Simulation summary

Pt5S4 (space group No. 14) by DFT (r2SCAN) => cell volume per atom 16.9 Å^3/atom
TcO3 (space group No. 221) by PET-MAD-S 1.6 (machine-learned potential) => cell volume per atom 13.0 Å^3/atom